Calculations on tetragonal MnFe in P4/mmm with r²SCAN yield a volume per atom of 10.2 Å^3/atom.

With TM, we obtain for tetragonal Ca2CdSnN in P4/mmm a volume per atom of 21.4 Å^3/atom.

Calculations on orthorhombic SnHfO4 in Pmmm with r²SCAN yield a volume per atom of 12.3 Å^3/atom.

With GAM, we obtain for trigonal CaMgPd2Al2 in P-3m1 (remark: doubtful: it relaxed to a cell whose proportions differ from the given one's by over 8%) a volume per atom of 17.9 Å^3/atom.